Computed values

dimorphite (As₄S₃)
functional: rev-vdW-DF2
K_0: 10 GPa
lab value: bulk modulus 17 GPa (dimorphite, static compression)

Cr2AlC MAX phase (space group P63/mmc)
functional: revPBE
elastic tensor component C33: 344 GPa
elastic tensor component C44: 123 GPa
elastic tensor component C66: 134 GPa

CsH2PO4 (space group P21/m)
functional: PBE+D3
isotropic shear modulus: 10.2 GPa
effective isotropic Young modulus Y: 26.7 GPa
isotropic Poisson ratio ν: 0.310
elastic tensor component C11: 85.7 GPa
elastic tensor component C12: 11.1 GPa
elastic tensor component C13: 10.3 GPa

monoclinic HfO₂ (space group P2₁/c, No. 14), with r2SCAN cell and atomic positions
functional: CAM-B3LYP
computed electronic band gap: 8.91 eV
lab value: band gap 6.0 eV (monoclinic, approximate)